Computed values

bare Mo(110), full inhibitor layer of benzotriazole (bound by benzotriazole → C6H5N3*), 1.54 nm² cell, 2.0 molecules per nm²
functional: rev-vdW-DF2//r2SCAN+rVV10
remark: r2SCAN+rVV10 missed its lab check on layers' densities and losses; sensitive to the site
mean reaction energy per molecule: -5.57 eV
reaction energy of putting back the most weakly held molecule: -5.38 eV